DFT (PBEsol) gives an isolated sheet of WSeTe an electron affinity (EA) of 3.6 eV.
DFT (PBE) predicts that a sheet of WS2 has an electron affinity (EA) of 3.9 eV.
DFT (PBEsol) gives an isolated sheet of GeSb2Te4 (both in-plane lattice constants changed by +1.5%) (remark: doubtful) an electron affinity (EA) of 4.4 eV.
DFT-LDA predicts that an isolated sheet of Bi2AsSb3Se4Te5 (uniaxial strain of -1.2% parallel to the shortest primitive vector) (remark: doubtful) has an electron affinity (EA) of 4.6 eV.